Calculated properties

- willemite-II silicon nitride in I-43d: DFT-PBE low-frequency dielectric constant 9.5 [experiment: Si3N4 (amorphous): static permittivity 7.4 (293 K)]
- ordered Sc0.375Al0.625N in Pm: DFT (r2SCAN) low-frequency dielectric constant 10.5
- ordered AlSe0.5S0.5 in P-6m2: PBE+D3(BJ) low-frequency dielectric constant 8.2
- beryllium zinc oxide Be3ZnO4 in I-42m, ε_biax = +0.5% in the (001) plane: DFT-PBEsol low-frequency dielectric constant 8.2
- Li2O in Fm-3m, +1.6% biaxial strain in the (111) plane: DFT-PBEsol low-frequency dielectric constant 7.6 [experiment: unstrained Li2O (Fm-3m): static permittivity 8.1 (single crystal, 298 K)]
- antifluorite potassium hexabromoplatinate(IV), ε_biax = +1.5% in the (001) plane: DFT (LDA) (remark: doubtful) low-frequency dielectric constant 10.5
- yttrium scandium indium nitride YSc2In2N5 in R-3m: DFT-PBEsol low-frequency dielectric constant 45.5
- PbF2 (lead fluoride) in Fm-3m: DFT-PBEsol low-frequency dielectric constant 27.4 [experiment: static permittivity 29.3 (cubic)]
- AlAs2B5P4 in Cm: DFT-PBEsol low-frequency dielectric constant 10.5
- calcite-type scandium borate: DFT-PBE low-frequency dielectric constant 15.1
- gallium aluminum arsenide GaAl2As3 in P3m1: DFT-PBEsol (remark: doubtful) low-frequency dielectric constant 13.0
- WS2 (tungsten disulfide) in P63/mmc: r2SCAN+D3(BJ)-ATM low-frequency dielectric constant 10.6